Calculated properties

[r²SCAN] YScPdAg (P4mm): optical reflectivity R at 450 nm = 29 %, optical reflectivity R at 550 nm = 45 %, optical reflectivity R at 633 nm = 54 %, optical reflectivity R at 650 nm = 54 %
[r²SCAN] AgPuSn (P6_3/mmc): optical reflectivity R at 450 nm = 48 %, optical reflectivity R at 550 nm = 53 %, optical reflectivity R at 633 nm = 54 %, optical reflectivity R at 650 nm = 55 %
[r²SCAN+rVV10] Ir3La8PtTe4 (R-3m): optical reflectivity R at 450 nm = 42 %, optical reflectivity R at 550 nm = 34 %, optical reflectivity R at 633 nm = 32 %, optical reflectivity R at 650 nm = 30 %
[r²SCAN] Fe4TaY (F-43m): optical reflectivity R at 450 nm = 56 %, optical reflectivity R at 550 nm = 58 %, optical reflectivity R at 633 nm = 60 %, optical reflectivity R at 650 nm = 60 %
[r²SCAN] Ag2AlLa (Pnma): optical reflectivity R at 450 nm = 54 %, optical reflectivity R at 550 nm = 58 %, optical reflectivity R at 633 nm = 60 %, optical reflectivity R at 650 nm = 60 %
[r²SCAN] IrMg2RhSn4 (Amm2): optical reflectivity R at 450 nm = 48 %, optical reflectivity R at 550 nm = 51 %, optical reflectivity R at 633 nm = 55 %, optical reflectivity R at 650 nm = 55 %
[r²SCAN] Al3Ni5 (Pbam): optical reflectivity R at 450 nm = 48 %, optical reflectivity R at 550 nm = 59 %, optical reflectivity R at 633 nm = 61 %, optical reflectivity R at 650 nm = 62 %
[r²SCAN] Au2LaSc (P4/mmm): optical reflectivity R at 450 nm = 43 %, optical reflectivity R at 550 nm = 56 %, optical reflectivity R at 633 nm = 54 %, optical reflectivity R at 650 nm = 54 %
[r²SCAN] Mg3Rh3Sc (Cmmm): optical reflectivity R at 450 nm = 49 %, optical reflectivity R at 550 nm = 52 %, optical reflectivity R at 633 nm = 52 %, optical reflectivity R at 650 nm = 52 %
[r²SCAN] CaPt2Al3 (P6/mmm): optical reflectivity R at 450 nm = 52 %, optical reflectivity R at 550 nm = 68 %, optical reflectivity R at 633 nm = 77 %, optical reflectivity R at 650 nm = 78 %
[r²SCAN] Cu3OTi3 (Fd-3m): optical reflectivity R at 450 nm = 49 %, optical reflectivity R at 550 nm = 50 %, optical reflectivity R at 633 nm = 54 %, optical reflectivity R at 650 nm = 55 %
[r²SCAN] Al4Co5Mn (P4/mmm): optical reflectivity R at 450 nm = 45 %, optical reflectivity R at 550 nm = 45 %, optical reflectivity R at 633 nm = 46 %, optical reflectivity R at 650 nm = 47 %